harmonic transition-state theory on optB88-vdW//rev-vdW-DF2 gives the reaction cyclo[CH(SiCl3)CHCHCHCH]* → (Cp)* + SiCl3* on Si-terminated C49-TiSi2(021) (axes a < c < b) (remark: the same calculation in rev-vdW-DF2 missed its lab check on barriers; a much lower path may exist; DFT didn't follow the whole path) a log10 k$_{fwd}$ (s⁻¹) at 200 °C of -1.0, a log10 k$_{fwd}$ (s⁻¹) at 300 °C of 1.6, a log10 k$_{fwd}$ (s⁻¹) at 400 °C of 3.4, a log10 k$_b$ (s⁻¹ per site, unit coverages) at 300 °C of -1.5 and a log10 of the reaction probability per incident gas molecule at 300 °C of -7.1.
harmonic transition-state theory on r2SCAN+rVV10//rev-vdW-DF2 predicts that the reaction SiCl(CH3)3* → Si(CH3)3* + Cl* on Mo(110) (remark: the same calculation in rev-vdW-DF2 missed its lab check on barriers) has a log10 k$_{fwd}$ (s⁻¹) at 200 °C of 8.1, a log10 k$_{fwd}$ (s⁻¹) at 300 °C of 8.8, a log10 k$_{fwd}$ (s⁻¹) at 400 °C of 9.3, a log10 k$_b$ (s⁻¹ per site, unit coverages) at 300 °C of -5.7 and a log10 of the reaction probability per incident gas molecule at 300 °C of -0.6.
harmonic transition-state theory on r2SCAN+rVV10//rev-vdW-DF2 gives the surface dissociation step H$_2$(ad) → 2 H(ad) on iridium(111) with a pre-existing oxygen coverage of 9.7 atoms per nm² (1.03 nm² cell) (remark: the same calculation in rev-vdW-DF2 missed its lab check on clean surfaces' barriers; the barrier may be too high, as the path starts above the reactants' lowest state; a stray imaginary mode, so a lower structure may lie near; the layer rearranges into a higher form than its reference, and a lower one may exist; the search may have missed a lower arrangement of the layer; DFT didn't follow the whole path) a log10 k$_{fwd}$ (s⁻¹) at 200 °C of 8.4, a log10 k$_{fwd}$ (s⁻¹) at 300 °C of 9.0, a log10 k$_{fwd}$ (s⁻¹) at 400 °C of 9.5 and a log10 γ (reaction probability per gas-phase collision with the surface, no blocking by the layer, 300 °C) of -2.6.
harmonic transition-state theory on r2SCAN+rVV10//rev-vdW-DF2 predicts that the reaction H2* + F* → HF* + H* on Ru(0001) precovered with 5.9 I per nm² (1.02 nm² cell) (remark: the same calculation in rev-vdW-DF2 missed its lab check on clean surfaces' barriers; the barrier may be too high, as the path starts above the reactants' lowest state) has a common logarithm of the rate constant of the forward reaction in s⁻¹ per site, at 200 °C and unit coverages of 1.4, a common logarithm of the rate constant of the forward reaction in s⁻¹ per site, at 300 °C and unit coverages of 3.3, a common logarithm of the rate constant of the forward reaction in s⁻¹ per site, at 400 °C and unit coverages of 4.6 and a log10 k$_b$ (s⁻¹ per site, unit coverages) at 300 °C of 6.1.
harmonic transition-state theory on RPBE//rev-vdW-DF2 predicts that CH$_3$NH_ads → CH$_3$N_ads + H_ads on aluminum-terminated Al$_3$Ta(110) has a log10 k$_{fwd}$ (s⁻¹) at 200 °C of 0.5, a log10 k$_{fwd}$ (s⁻¹) at 300 °C of 2.8, a log10 k$_{fwd}$ (s⁻¹) at 400 °C of 4.5 and a log10 k$_b$ (s⁻¹ per site, unit coverages) at 300 °C of 7.0.
harmonic transition-state theory on r2SCAN+rVV10//rev-vdW-DF2 gives the reaction SiCl2* → SiCl* + Cl* on Co/Si-terminated CoSi(100) (remark: the same calculation in rev-vdW-DF2 missed its lab check on barriers; the saddle has no imaginary mode on a rigid slab; the slab's lower magnetic state isn't used) a log10 k$_{fwd}$ (s⁻¹) at 200 °C of 10.1, a log10 k$_{fwd}$ (s⁻¹) at 300 °C of 10.5, a log10 k$_{fwd}$ (s⁻¹) at 400 °C of 10.8, a log10 k$_b$ (s⁻¹ per site, unit coverages) at 300 °C of 10.5 and a log10 of the reaction probability per incident gas molecule at 300 °C of 0.0.
harmonic transition-state theory on optB88-vdW//rev-vdW-DF2 predicts that the reaction AlCl2F* → AlClF* + Cl* on Al/Ni-terminated NiAl(110) (remark: the same calculation in rev-vdW-DF2 missed its lab check on barriers) has a log10 k$_{fwd}$ (s⁻¹) at 200 °C of 9.0, a log10 k$_{fwd}$ (s⁻¹) at 300 °C of 9.7, a log10 k$_{fwd}$ (s⁻¹) at 400 °C of 10.2, a log10 k$_b$ (s⁻¹ per site, unit coverages) at 300 °C of 12.3 and a log10 of the reaction probability per incident gas molecule at 300 °C of 0.0.
harmonic transition-state theory on r2SCAN+rVV10//rev-vdW-DF2 predicts that the decomposition of surface-bound CH$_3$C(CH$_2$)CH$_3$ to surface-bound CH$_3$C(CH)CH$_3$ and hydrogen adatom on Rh(111) (remark: the same calculation in rev-vdW-DF2 missed its lab check on barriers; the slab's lower magnetic state isn't used) has a log10 k$_{fwd}$ (s⁻¹) at 200 °C of 9.9, a log10 k$_{fwd}$ (s⁻¹) at 300 °C of 10.5, a log10 k$_{fwd}$ (s⁻¹) at 400 °C of 10.8, a log10 k$_b$ (s⁻¹ per site, unit coverages) at 300 °C of 7.7 and a log10 of the reaction probability per incident gas molecule at 300 °C of 0.0.
harmonic transition-state theory on optB88-vdW//rev-vdW-DF2 predicts that the reaction Pt(MeCp)(CH3)3* + H* → Pt(MeCp)(CH3)2* + CH4* on Si-terminated PtSi(011) (axes b < a < c) (remark: the same calculation in rev-vdW-DF2 missed its lab check on barriers) has a common logarithm of the rate constant of the forward reaction in s⁻¹ per site, at 200 °C and unit coverages of 3.0, a common logarithm of the rate constant of the forward reaction in s⁻¹ per site, at 300 °C and unit coverages of 4.8, a common logarithm of the rate constant of the forward reaction in s⁻¹ per site, at 400 °C and unit coverages of 6.0 and a log10 k$_b$ (s⁻¹ per site, unit coverages) at 300 °C of -12.0.
harmonic transition-state theory on RPBE//rev-vdW-DF2 predicts that the reaction CoI2* → CoI* + I* on Al/Co-terminated CoAl(110) has a log10 k$_{fwd}$ (s⁻¹) at 200 °C of 9.6, a log10 k$_{fwd}$ (s⁻¹) at 300 °C of 10.1 and a log10 k$_{fwd}$ (s⁻¹) at 400 °C of 10.5.
harmonic transition-state theory on rev-vdW-DF2 gives the reaction CH2C(C)N* → CH2CC* + N* on Si-terminated hexagonal MoSi2(10-11) (remark: this method missed its lab check on barriers) a log10 k$_{fwd}$ (s⁻¹) at 200 °C of -2.0, a log10 k$_{fwd}$ (s⁻¹) at 300 °C of 0.7, a log10 k$_{fwd}$ (s⁻¹) at 400 °C of 2.7 and a log10 k$_b$ (s⁻¹ per site, unit coverages) at 300 °C of 6.5.
harmonic transition-state theory on r2SCAN+rVV10//rev-vdW-DF2 gives the reaction CH3N* → CH2N* + H* on Si-terminated NbSi2(10-12) (remark: the same calculation in rev-vdW-DF2 missed its lab check on barriers; the surface itself rearranges) a log10 k$_{fwd}$ (s⁻¹) at 200 °C of 4.0, a log10 k$_{fwd}$ (s⁻¹) at 300 °C of 5.5, a log10 k$_{fwd}$ (s⁻¹) at 400 °C of 6.6 and a log10 k$_b$ (s⁻¹ per site, unit coverages) at 300 °C of 7.0.
harmonic transition-state theory on RPBE//rev-vdW-DF2 gives the reaction CH2CNH* → CH2CN* + H* on Si-terminated NiSi2(111) a log10 k$_{fwd}$ (s⁻¹) at 200 °C of -0.6, a log10 k$_{fwd}$ (s⁻¹) at 300 °C of 1.9, a log10 k$_{fwd}$ (s⁻¹) at 400 °C of 3.8, a log10 k$_b$ (s⁻¹ per site, unit coverages) at 300 °C of 1.5 and a log10 of the reaction probability per incident gas molecule at 300 °C of -7.4.
harmonic transition-state theory on optB88-vdW//rev-vdW-DF2 predicts that the dissociation of adsorbed RhF$_2$ into adsorbed RhF and F on the Al/Rh-terminated RhAl(110) surface (remark: the same calculation in rev-vdW-DF2 missed its lab check on barriers; further bonds break past the saddle) has a log10 k$_{fwd}$ (s⁻¹) at 200 °C of 9.4, a log10 k$_{fwd}$ (s⁻¹) at 300 °C of 10.1, a log10 k$_{fwd}$ (s⁻¹) at 400 °C of 10.6 and a log10 k$_b$ (s⁻¹ per site, unit coverages) at 300 °C of 10.0.
harmonic transition-state theory on rev-vdW-DF2 predicts that the decomposition of adsorbed Mo(NH$_2$)(OH) to adsorbed Mo(NH$_2$) and OH over the Mo/N-terminated (001) surface of β-Mo$_2$N (remark: this method missed its lab check on barriers; the program warned about an electronic state) has a log10 k$_{fwd}$ (s⁻¹) at 200 °C of -2.5, a log10 k$_{fwd}$ (s⁻¹) at 300 °C of 0.2, a log10 k$_{fwd}$ (s⁻¹) at 400 °C of 2.1 and a log10 k$_b$ (s⁻¹ per site, unit coverages) at 300 °C of 9.4.
harmonic transition-state theory on r2SCAN+rVV10//rev-vdW-DF2 gives the decomposition of surface-bound CH$_2$C(CH)OH to surface-bound CH$_2$C(CH)O and hydrogen adatom on Pt(111) (remark: the same calculation in rev-vdW-DF2 missed its lab check on barriers) a log10 k$_{fwd}$ (s⁻¹) at 200 °C of 5.5, a log10 k$_{fwd}$ (s⁻¹) at 300 °C of 6.9, a log10 k$_{fwd}$ (s⁻¹) at 400 °C of 7.9 and a log10 k$_b$ (s⁻¹ per site, unit coverages) at 300 °C of 6.9.